DFT results

LDA gives trigonal GaAlBP$_{3}$ [P3m1] (+1.5% biaxial strain in the (0001) plane, other dimensions held) a theoretical E$_{g}$ of 1.0 eV.
GW (G₀W₀@r2SCAN) gives hexagonal CaZrSe$_{2}$ [P6$_{3}$/mmc] a theoretical E$_{g}$ of 0.4 eV.
vdW-DF-cx gives monoclinic Pt$_{3}$TeS$_{2}$Se$_{3}$ [Cm] (-2% uniaxial strain along [010]) a theoretical E$_{g}$ of 0.0 eV.
optB88-vdW gives tetragonal SrCaZn$_{2}$Cl$_{8}$ [I$\bar{4}$] (+5.4% shear strain between [001] and [110]) a theoretical E$_{g}$ of 4.3 eV.
BEEF-vdW gives orthorhombic Sr$_{2}$IrNi$_{2}$ [Immm] a theoretical E$_{g}$ of 0.0 eV.
DD-r2SCANH gives gamma-GeSi$_{2}$N$_{4}$ (at 5 GPa) a theoretical E$_{g}$ of 5.3 eV.
r2SCAN0 gives trigonal Cd$_{4}$Zn$_{2}$Se$_{5}$Te [P3m1] (at 0.5 GPa) a theoretical E$_{g}$ of 1.7 eV.
r2SCAN+rVV10 predicts that trigonal CMo$_{2}$ [P$\bar{3}$m1] (+1.5% biaxial strain in the (10-10) plane) has a theoretical E$_{g}$ of 0.0 eV. As measured, unstrained CMo2 (phase not stated) has a band gap of 0 eV (a metal, no gap).
rev-vdW-DF2 predicts that rhombohedral Hf$_{5}$Si [R32] has a theoretical E$_{g}$ of 0.0 eV.
HSE06 gives cubic SrMgAgBi [F$\bar{4}$3m] (remark: doubtful) a theoretical E$_{g}$ of 0.4 eV.
PBE0 predicts that wurtzite magnesium telluride has a theoretical E$_{g}$ of 4.0 eV. As measured, it has a band gap of 3.49 eV (β, wurtzite, direct).
revTPSS predicts that hexagonal K$_{3}$AgTe [P6$_{3}$/m] has a theoretical E$_{g}$ of 0.0 eV.
PBEsol+DMFT predicts that cubic double perovskite Sr2MnWO6 [Fm-3m] has a theoretical E$_{g}$ of 2.3 eV.
PBEsol gives monoclinic magnesium pyrovanadate (Mg$_{2}$V$_{2}$O$_{7}$) [C2/m] a theoretical E$_{g}$ of 2.5 eV.
PBEsol0 predicts that orthorhombic CdHgSTe [Pmm2] (+1.6% biaxial strain in the (001) plane, other dimensions held) (remark: doubtful: the run may have ended in a false, metastable or unconverged electronic or spin state) has a theoretical E$_{g}$ of 0.2 eV.
PBE0 gives rhombohedral Al$_{5}$As$_{3}$Bi$_{2}$ [R3m] (on the lattice of Al5As3Sb2) a theoretical E$_{g}$ of 1.3 eV.
WC predicts that tetragonal Pd$_{4}$Cu [I4/mmm] has a theoretical E$_{g}$ of 0.0 eV.
HSE06 predicts that cotunnite HfO2 [Pnma] (-1.2% biaxial strain in the (001) plane) has a theoretical E$_{g}$ of 5.0 eV. Experiment gives unstrained HfO2 (phase not stated) a band gap of 5.8 eV (approximate).
r2SCAN0 gives monoclinic ScBiO$_{4}$ [P2/c] a theoretical E$_{g}$ of 3.6 eV.
HSE06 predicts that monoclinic SnPb$_{4}$SeTe$_{4}$ [C2/m] (+2% uniaxial strain along [001], other dimensions held) has a theoretical E$_{g}$ of 0.7 eV.
r2SCAN gives tetragonal Sr$_{4}$Zn [I4/mmm] a theoretical E$_{g}$ of 0.0 eV.
PBEsol gives CrNb2CN2 [Immm] (-1.5% biaxial strain in the (010) plane) a theoretical E$_{g}$ of 0.0 eV.
r2SCAN gives rhombohedral Ba$_{3}$Sb$_{2}$O$_{8}$ [R$\bar{3}$m] (-1.2% biaxial strain in the (0001) plane) a theoretical E$_{g}$ of 3.7 eV.
DSH predicts that orthorhombic SiS2 [Ibam] (+5.4% shear strain between [100] and [010]) (remark: doubtful: differences from other cells or methods may come from unequal k-meshes, smearings or other settings) has a theoretical E$_{g}$ of 4.7 eV.